Computed values

Q: What does vdW-DF-cx give for the (001) MoIr₂ surface (I4₁/amd) (t_film = 17.3 Å)?
A: The WF is 4.83 eV.

Task: estimate the r²SCAN+D3(BJ)-ATM result for the (101) surface of Au2In (I4/mcm) (9.1 Å film).
Answer: surface energy per unit area 0.93 J m-2

Q: What does rMS-RPBEl give for In-site Ga in Mg₃Pd₄In₂ (P3̄m1) (1 of 8 replaced)?
A: The density of states N(E) averaged over approximately EF ± 0.4 eV is 0.369 states/eV per atom.

Task: estimate the vdW-DF result for Sn-site Al (next to 11 Ag and 1 Sn) in Ag₈Sn₃ (C2/m) (1 of 9 replaced) (remark: doubtful: it includes the strain energy of another functional's geometry).
Answer: substitution energy E_sub -0.26 eV

Q: What does DFT-PBEsol give for MoWIn₂O₈ (P1̄) (remark: doubtful: two programs disagree under PBEsol)?
A: The maximum spin magnetic moment on a single atom is 0.839 μ_B.

Task: estimate the DFT-PBEsol result for monoclinic V₆C₅ (C2/m).
Answer: density of states N(E) averaged over approximately EF ± 0.4 eV 0.469 states/eV per atom, GH 189.6 GPa, Hill-averaged Young's modulus 455.9 GPa, Poisson's ratio (Hill) 0.203, vL (polycrystal) 9.348 km s⁻¹ and vt (polycrystal) 5.709 km s⁻¹

Q: What does DFT-r2SCAN give for a neutral Sb vacancy in YZnSbO (P4/nmm) (32-atom cell) (remark: doubtful)?
A: The total spin moment ms of the cell is 0.480 μ_B and the maximum spin magnetic moment on a single atom is 0.047 μ_B.

Q: What does DFT-PBEsol give for a neutral F vacancy (2-fold site) in Ra₂MgF₆ (I4/mmm) (45-atom supercell, referenced to the pure elements)?
A: The E_f is 6.52 eV.